DFT results

rubidium potassium lead sulfide (RbKPb2S3) (space group Cm, #8) by BEEF-vdW => formation energy -0.84 eV/atom
Hf3MoIr2 intermetallic (space group Cmmm, #65) by PET-MAD-S 1.6 (machine-learned potential) => formation energy -0.77 eV/atom
GaAsSSe3 (space group P1, #1) by HSE06 => formation energy -0.29 eV/atom
chalcopyrite AgAlTe2 by PET-OMat-S (machine-learned potential) => formation energy -0.37 eV/atom
Ga4GeAs2Se (space group I-42m) by PBEsol => formation energy -0.29 eV/atom
BaAg2GeS2Te2 (space group C2, #5) by r2SCAN+SOC => formation energy -0.75 eV/atom
ordered Sn0.375Ge0.625 (space group Amm2, #38) by r2SCAN => formation energy 0.07 eV/atom
bismuth ruthenium aluminum oxide (Bi2RuAlO6) (space group R-3, #148) by LDA (remark: doubtful: it includes the strain energy of another functional's geometry) => formation energy -1.86 eV/atom
Pd2PtAl3 intermetallic (space group P4/mmm, #123) by PET-OMat-S (machine-learned potential) => formation energy -0.90 eV/atom
VGa intermetallic (space group Cmmm, #65) by vdW-DF-cx => formation energy -0.19 eV/atom
TaWSiC3 (space group P3m1, #156) by PET-OMat-S (machine-learned potential) => formation energy 0.21 eV/atom
ordered Sr0.5Ca0.5BiBS4 (space group Cm, #8) by r2SCAN => formation energy -1.04 eV/atom
ordered AlAs0.5P0.5 (space group C222, #21) by r2SCAN => formation energy -0.69 eV/atom
Bi3S3Se2 (space group I4/mmm, #139) by r2SCAN+D3(BJ) => formation energy -0.14 eV/atom
ordered Rb0.5K0.5LiS (space group P4mm, #99) by r2SCAN+D3(BJ) (remark: doubtful: it includes the strain energy of another functional's geometry) => formation energy -1.48 eV/atom
TlGeGaF6 (space group P3, #143) by PBEsol => formation energy -2.23 eV/atom
AgAuAlAsS4 (space group P1) by PBEsol => formation energy -0.32 eV/atom
YLuCo4Ge4 (space group Cmmm) by LDA => formation energy -0.70 eV/atom
NbMo3S2Se6 (space group P3m1) by r2SCAN+D3(BJ)+SOC => formation energy -0.86 eV/atom
ScSbFe2O6 (space group R3) by LDA (remark: not the ground state; doubtful: it includes the strain energy of another functional's geometry) => formation energy -1.91 eV/atom
Pd5Li (space group Cmmm) by PBEsol => formation energy -0.15 eV/atom
HfSnO (space group P3m1) by HSE06 (remark: doubtful: it includes the strain energy of another functional's geometry) => formation energy -1.54 eV/atom
Hf4PtPd intermetallic (space group P4/mmm, #123) by PBEsol => formation energy -0.63 eV/atom
zirconium vanadium carbide (ZrV3C4) (space group Pm-3m, #221) by HSE06 => formation energy -0.47 eV/atom
lanthanum gold arsenide (LaAuAs) (space group P3m1, #156) by MS-B86bl => formation energy -1.09 eV/atom
Cd2PbZnSTe3 (space group Amm2, #38) by r2SCAN => formation energy -0.45 eV/atom
KAlTe2 (space group I4/mcm) by TPSS => formation energy -0.82 eV/atom
NaSnAs (space group P63mc) by PBEsol+D3 => formation energy -0.31 eV/atom
LaAg2ZnIn intermetallic (space group Cmcm, #63) by PBEsol => formation energy -0.27 eV/atom
Co3CuAl2 intermetallic (space group P4mm, #99) by optB88-vdW => formation energy -0.25 eV/atom
Sr2CaAl (space group P4/mmm) by r2SCAN => formation energy -0.07 eV/atom
ZnInAsS (space group R3m, #160) by HSE06 => formation energy -0.55 eV/atom